Task: estimate the TPSS result for zinc peroxide (space group P42/mnm).
Answer: density of states within about 0.2 eV of the Fermi level 0.830 states/eV per atom

Q: What does r2SCAN-L give for Hf3VCo4 (space group P4/mmm)?
A: The density of states within about 0.2 eV of the Fermi level is 0.545 states/eV per atom, the spin polarisation near the Fermi level is 68.12 % and the largest spin moment on one atom is 1.210 μB.

Q: What does DFT (PBEsol) give for fcc copper (+1.5% uniaxial strain along [001])?
A: The density of states within about 0.2 eV of the Fermi level is 0.299 states/eV per atom, the mean Fermi velocity is 10.90 10⁵ m/s, the energy relative to the unstrained cell is 0.729 meV/atom and the uniaxial stress, positive in tension is 1.413 GPa.

Task: estimate the r2SCAN meta-GGA result for Al2 Mg4 Y3 (space group C2/m).
Answer: density of states within about 0.2 eV of the Fermi level 0.603 states/eV per atom